Computed values

Task: estimate the PBE+U result for orthorhombic CrCsGeO4 in Pna2_1.
Answer: largest spin moment on one atom 2.890 μB